Calculated properties

CsCr5Te8 (C2/m) by DFT-HSE06 => calculated electronic band gap 0.00 eV
iridium monoboride (IrB) (P6_3/mmc) by DFT-r2SCAN => mean interband ε″ (800–2500 nm) 26
Pt9Zn2In (P4/mmm) by DFT-r2SCAN => mean interband ε″ (800–2500 nm) 31
FrKNaSb (P-3m1) by r2SCAN+rVV10 => E above hull 10 meV atom⁻¹, mass density 4.01 g/cc, formation energy E_f calculated with spin–orbit coupling (SOC) -0.552 eV atom⁻¹
InGa4S7 (Pmn2_1) by DFT-HSE06 => calculated electronic band gap 1.30 eV
La2AuZn3 (Fmmm) by DFT-r2SCAN => ħω_p (intraband, unscreened) 3.78 eV, minimum principal-axis bare plasma energy ħω_p,min 3.65 eV, lowest-energy plasmon 12.22 eV, negative of the ratio of the real to the imaginary part of the permittivity at 633 nm 0.74, solar absorptance of an opaque sample 34 %, VLT (10 nm film) 33 %
Sc6Au2ON (Fm-3m) by DFT-r2SCAN => minimum Sc–N interatomic distance 2.17 Å, minimum Sc–O interatomic distance 2.20 Å, minimum Sc–Au interatomic distance 3.09 Å
Ba2Ag3ZnSn4 (P-4m2) by DFT-r2SCAN => formation energy -0.42 eV atom⁻¹
C7H10CuN2O6 (P-1) by r2SCAN+rVV10 => formation energy -0.52 eV atom⁻¹
Cr4AlC2P (P-6m2) by DFT-r2SCAN => 3p orbital population per P atom (occupied states) 3.5, centroid of the occupied P 3p PDOS (EF = 0) -4.64 eV
PdAs2O6 (Pmna) by DFT-r2SCAN => elastic modulus c11 121 GPa, elastic modulus c12 34.8 GPa, elastic modulus c13 27.6 GPa, elastic modulus c22 50.9 GPa, elastic modulus c23 -2.4 GPa, elastic modulus c33 37.2 GPa
FrAgF6 (R-3m) by DFT-r2SCAN => electron density-of-states effective mass 8.2 m_e, Nc at 300 K 5.9e+20 per cm³, energy difference between the first and second conduction bands 0.00 eV, mh* 5.4 m_e, m*_DOS,h 15 m_e, Nv at 300 K 1.5e+21 per cm³
BaSr2Au6 (P6/mmm) by DFT-r2SCAN => principal EFG component Vzz at the Ba site 1.38 ×10²¹ V/m², EFG asymmetry parameter η at the Ba site 0.00, modulus of the barium nuclear quadrupole coupling e²Qq/h 7.86 MHz, max. NQR freq. (Ba) 3.93 MHz, principal EFG component Vzz at the Sr site -0.71 ×10²¹ V/m², EFG asymmetry parameter η at the Sr site 0.00
Ba2PbB6O12 (R-3) by DFT-r2SCAN => average volume per atom 13.4 Å³ per atom
Dy2Cu12Ga5 (R-3m) by DFT-r2SCAN => 4p orbital population per Ga atom (occupied states) 2.7, centroid of the occupied Ga 4p PDOS (EF = 0) -4.04 eV
In3Ga2Bi2 (C2/m) by r2SCAN+rVV10 => Drude plasma energy ħΩ_p 5.43 eV, root-mean-square Fermi velocity 8.61 ×10⁵ m/s, product of resistivity and mean free path 15.3 ×10⁻¹⁶ Ω m², ħω_p,min 4.85 eV, Drude plasma energy (maximum over directions) 6.10 eV, figure of merit ρλ along the optimal transport axis 12.8 ×10⁻¹⁶ Ω m²
VPdPt14 (P4/mmm) by DFT-r2SCAN => density of states at the Fermi energy including spin-orbit interaction 1.29 per eV per atom
ZnGaAlTe3Se (P1) by r2SCAN+rVV10 => elastic modulus c24 3.2 GPa, elastic modulus c25 0.4 GPa, elastic modulus c26 2.9 GPa, elastic modulus c34 2.9 GPa, elastic modulus c35 -3.6 GPa, elastic modulus c36 0.0 GPa
VAgSb (P4/nmm) by DFT-r2SCAN => average QTAIM atomic volume of V 12.6 Å^3, average QTAIM atomic volume of Ag 22.2 Å^3, average QTAIM atomic volume of Sb 26.9 Å^3
La2Ga3Al5 (Ibam) by DFT-r2SCAN => ħω_p (intraband, unscreened) 4.26 eV, minimum principal-axis bare plasma energy ħω_p,min 3.96 eV, lowest-energy plasmon 13.58 eV, negative of the ratio of the real to the imaginary part of the permittivity at 633 nm 0.16, solar absorptance of an opaque sample 35 %, VLT (10 nm film) 17 %
C22H18O8Zn (C2) by DFT-HSE06 => calculated electronic band gap 3.11 eV
OsO4 (I-42m) by r2SCAN+rVV10 => energy separation between the two highest valence bands 0.00 eV
TiPt6Al (P4/mmm) by DFT-r2SCAN => modulus of the aluminum nuclear quadrupole coupling e²Qq/h 0.255 MHz, max. NQR freq. (Al) 0.077 MHz
zircon-type scandium phosphate (I4_1/amd) by r2SCAN shifted to the HSE06 gap => optical absorption edge at 1 μm⁻¹ (direct transitions only) 7.01 eV, calculated absorption onset energy minus bandgap 0.31 eV, optical absorption edge at 10 μm⁻¹ (direct transitions only) 7.08 eV, α at 589 nm (direct transitions only) 0.00 per μm, ideal solar cell efficiency for a 0.5 μm thick absorber with direct absorption only 0.0 %
RbNaNiAs2 (Cmcm) by DFT-r2SCAN => average Bader charge of Rb 0.74 e, average Bader charge of Na 0.83 e, average Bader charge of Ni -0.06 e, average Bader charge of As -0.76 e
La3GaSe6 (Cmc2_1) by r2SCAN+rVV10 => E above hull 20 meV atom⁻¹, atomization energy per atom 5.12 eV atom⁻¹, mass density 5.46 g/cc
Pt2Cu3 (R-3m) by DFT-r2SCAN => ε2 at 0.5 eV excluding the intraband (Drude) term 40, ε2 at 0.75 eV excluding the intraband (Drude) term 78, ε2 at 1 eV excluding the intraband (Drude) term 44, ε2 at 1.25 eV excluding the intraband (Drude) term 28, ε2 at 1.5 eV excluding the intraband (Drude) term 25, ε2 at 2 eV excluding the intraband (Drude) term 15
Sc3Pd3Al2 (P63/mcm) by DFT-r2SCAN => width of the hyperbolic region 0.00 eV, mean interband ε″ (800–2500 nm) 40
KAgCd2Br6 (C2/c) by r2SCAN+rVV10 => average Bader charge of K 0.84 e, average Bader charge of Ag 0.50 e, average Bader charge of Cd 1.04 e, average Bader charge of Br -0.57 e
Ba6IrAg2Au (P2_1/c) by DFT-r2SCAN => 5d orbital population per Au atom (occupied states) 9.9, centroid of the occupied Au 5d PDOS (EF = 0) -4.75 eV
Yb2ScSbO6 (P21/c) by DFT-r2SCAN => CIELAB lightness L* 33, color coordinate a* 31, CIELAB b* (+ yellow, − blue) -11, chroma (C*ab) 33
VCoNiIr (Pmmm) by DFT-r2SCAN => Drude plasma energy ħΩ_p 4.29 eV, root-mean-square Fermi velocity 4.34 ×10⁵ m/s, product of resistivity and mean free path 12.7 ×10⁻¹⁶ Ω m², ħω_p,min 4.18 eV, Drude plasma energy (maximum over directions) 4.49 eV, figure of merit ρλ along the optimal transport axis 11.7 ×10⁻¹⁶ Ω m²